crystal, symmetry, functional, result
Al3 Pt12 Sb1, "P4/mmm, #123", r²SCAN, shortest Pt–Al bond length 2.71 angstrom; nearest-neighbour spacing d(Pt–Pt) 2.74 angstrom; shortest Pt–Sb bond length 2.77 angstrom
V4InGaC2, P-6m2, r²SCAN, shortest V–C bond length 2.01 angstrom; shortest V–Ga bond length 2.69 angstrom; shortest V–In bond length 2.91 angstrom
SbKrF7, P21/c, r2SCAN+rVV10, shortest Kr–F bond length 1.80 angstrom; shortest Sb–F bond length 1.87 angstrom
Rh1 Ti2 W2, "I4/mmm, #139", r²SCAN, nearest-neighbour spacing d(W–W) 2.68 angstrom; shortest Ti–Rh bond length 2.70 angstrom
Br6 Ce2 Cs1, "P3̄1m, #162", r2SCAN+U, shortest Ce–Br bond length 3.01 angstrom; shortest Cs–Br bond length 3.66 angstrom
ordered Sr₀.₅Ca₀.₅SnAs, "P4mm, #99", r2SCAN+rVV10, shortest Sn–As bond length 2.54 angstrom; shortest Ca–As bond length 3.00 angstrom; shortest Sr–As bond length 3.07 angstrom
Si1 Y2, "Pnma, #62", r²SCAN, shortest Y–Si bond length 2.90 angstrom
Ga1 Nb5 Rh6, "Immm, #71", r²SCAN, shortest Rh–Ga bond length 2.59 angstrom; shortest Nb–Rh bond length 2.68 angstrom; nearest-neighbour spacing d(Nb–Nb) 2.72 angstrom
Al1 Ir7, "Fm3̄m, #225", r²SCAN, shortest Ir–Al bond length 2.71 angstrom; nearest-neighbour spacing d(Ir–Ir) 2.71 angstrom
Cu1 Mg2 O8 Ta2, "C2/c, #15", r2SCAN+U, shortest Ta–O bond length 1.84 angstrom; shortest Cu–O bond length 1.92 angstrom; shortest Mg–O bond length 1.98 angstrom
low-temperature ludwigite Fe₃O₂(BO₃), -, r2SCAN+U, shortest B–O bond length 1.37 angstrom; shortest Fe–O bond length 1.95 angstrom
Fe1 O6 Sc1 Te1, "P4₂nm, #102", r2SCAN+U, shortest Te–O bond length 1.93 angstrom; shortest Fe–O bond length 2.03 angstrom; shortest Sc–O bond length 2.08 angstrom
Ag1 Al4 Sr1, "Cmcm, #63", r²SCAN, shortest Ag–Al bond length 2.55 angstrom; nearest-neighbour spacing d(Al–Al) 2.68 angstrom; shortest Sr–Al bond length 3.07 angstrom
Cu2 F5 Li2, "P1̄, #2", r2SCAN+U, shortest Cu–F bond length 1.82 angstrom; shortest Li–F bond length 1.90 angstrom
Ag3 Au6 Ga1, "P2₁/m, #11", r²SCAN, shortest Au–Ga bond length 2.64 angstrom; nearest-neighbour spacing d(Au–Au) 2.84 angstrom; shortest Ag–Au bond length 2.85 angstrom
Cr1 Ir1 Pt2, "P4/mmm, #123", r²SCAN, shortest Cr–Ir bond length 2.72 angstrom; nearest-neighbour spacing d(Pt–Pt) 2.72 angstrom
Ag1 Br5 Cs2 Rb1, "Cmc2₁, #36", r2SCAN+rVV10, shortest Ag–Br bond length 2.57 angstrom; shortest Rb–Br bond length 3.46 angstrom; shortest Cs–Br bond length 3.51 angstrom
In1 Ni5 Sc12, "Immm, #71", r²SCAN, nearest-neighbour spacing d(Ni–Ni) 2.33 angstrom; shortest Sc–Ni bond length 2.48 angstrom; shortest Sc–In bond length 3.09 angstrom
Pd1 S3 Sn4, "Pm, #6", r2SCAN+rVV10, shortest Sn–S bond length 2.57 angstrom; shortest Pd–Sn bond length 2.68 angstrom
Nb5 W2, "I4/mmm, #139", r²SCAN, nearest-neighbour spacing d(W–W) 2.76 angstrom; shortest Nb–W bond length 2.81 angstrom; nearest-neighbour spacing d(Nb–Nb) 2.84 angstrom
Ba6 Mg1 Pd1, "Amm2, #38", r²SCAN, shortest Mg–Pd bond length 2.69 angstrom; shortest Ba–Pd bond length 3.19 angstrom; shortest Ba–Mg bond length 3.61 angstrom; nearest-neighbour spacing d(Ba–Ba) 4.02 angstrom
Mn1 Zn5, "Cmmm, #65", r²SCAN, nearest-neighbour spacing d(Zn–Zn) 2.65 angstrom; shortest Mn–Zn bond length 2.69 angstrom
Hf2Ti3Ga4, P21/c, r²SCAN, nearest-neighbour spacing d(Ga–Ga) 2.50 angstrom; shortest Ti–Ga bond length 2.55 angstrom; shortest Hf–Ga bond length 2.74 angstrom
V3Zn3C, Fd-3m, r²SCAN, shortest V–C bond length 2.04 angstrom; nearest-neighbour spacing d(Zn–Zn) 2.41 angstrom